{"formula": "ordered Ba0.25Sr0.25Ca0.5TiO3", "sg": "I4/mmm", "xc": "r2SCAN", "effective mass of electrons [m_e]": 0.61}